Calculated properties

| Crystal | System | Functional | Remark | Result |
|---|---|---|---|---|
| m-HfO$_2$($\bar{1}$11) with 2.3 terminal and 2.3 bridging OH nm⁻², after F substitution of 4.6 OH nm⁻² | reaction OH(surface) + 1/2 F2(g) → F(surface) + 1/2 O2(g) + 1/2 H2(g), 1.31 nm² cell | RPBE//r2SCAN+rVV10 | not checked against measurements | mean reaction energy (from zero up to this coverage) -0.80 eV |
| the third transition state in the aqueous cleavage of the Si-Si bond of SiH(SiH3)2-SiH3 (a cluster model of silicon) by NH2O⁻ | 3 further explicit waters, etchant at 1 mol/L, associative path; at this point: Si-O forms and H transfer | B3LYP-D4/C-PCM | - | Si-Si distance (bond to the leaving group) 4.374 Å; magnitude of the imaginary frequency 1090 cm-1; Si-O distance (forming bond) 2.276 Å; angle between the forming bond and the bond to the leaving group 42 degrees |
| gas-phase reaction MoF5(NCO) → MoF5 + NCO | - | ωB97M(2)//PBE0-D3(BJ) | not checked against measurements | bond dissociation enthalpy at 298 K 243.5 kJ/mol |
| solid Cu(C7H10F6NO2)2 (C7H10F6NO2 has SMILES COCCNCC([O-])(C(F)(F)F)C(F)(F)F) | molecular crystal, space group P-1, 3 formula units per primitive cell | rev-vdW-DF2 | - | mean Cu-O bond length 1.943 Å; mean Cu-N bond length 2.024 Å; shortest intermolecular O-H contact 1.85 Å; shortest intermolecular F-H contact 2.36 Å; shortest intermolecular O-N contact 2.88 Å; shortest intermolecular Cu-C contact 3.98 Å |